Crystal	Functional	Remark	Rate per path of hopping in the easiest direction (25 °C) [s⁻¹]	Rate per path of hopping in the easiest direction (100 °C) [s⁻¹]	Rate per path of hopping in the easiest direction (250 °C) [s⁻¹]	Rate per path of hopping in the easiest direction (400 °C) [s⁻¹]
a single Ni adatom on Cu(111)	transition-state theory on PBEsol with r²SCAN+rVV10's prefactor	the same calculation in r2SCAN+rVV10 missed its lab check on barriers; only a scale, as the barrier is under 3 kT	3.1e+11	4.5e+11	7.1e+11	9.1e+11
single Cu adatom on one layer of pseudomorphic Nb on Mo(110)	transition-state theory on RPBE with r²SCAN+rVV10's prefactor	not checked against measurements; the added element's arrangement is assumed	2.6e+08	1.4e+09	1e+10	2.9e+10
single Cu adatom on Ru(0001) with Al in a quarter of its top layer	transition-state theory on r²SCAN+rVV10 with PBEsol's prefactor	not checked against measurements; the slab's magnetism may be an artefact; the added element's arrangement is assumed	9e+06	1e+08	1.7e+09	8.1e+09
single Mo atom adsorbed on a two-monolayer pseudomorphic Mo film on Ta(110)	transition-state theory on PBEsol with r²SCAN+rVV10's prefactor	not checked against measurements; the added element's arrangement is assumed	25	3600	1.1e+06	2.5e+07